Calculated properties

crystal  theory  remark  result
the reaction Ni(CH3CH(CH2)CH3)Cl* → NiCl* + CH3CH(CH2)CH3* on Al/Ni-terminated NiAl(110)  rev-vdW-DF2  -  Ni-C distance in the transition state (breaking bond) 2.88 Å; magnitude of the transition state's imaginary frequency (rigid slab) 92 cm-1; net Bader charge on the adsorbate in the transition state -1.65 e; zero-point correction to the forward barrier -0.04 eV
the reaction Ni(Cp)* + H* → Ni* + CpH* on Si-terminated NiSi2(111)  rev-vdW-DF2  the saddle is only one stage's, and another may be higher; DFT didn't follow the whole path  Ni-C distance in the transition state (breaking bond) 2.31 Å; C-H distance in the transition state (forming bond) 1.10 Å; magnitude of the transition state's imaginary frequency (rigid slab) 112 cm-1; net Bader charge on the adsorbate in the transition state -1.10 e; zero-point correction to the forward barrier 0.07 eV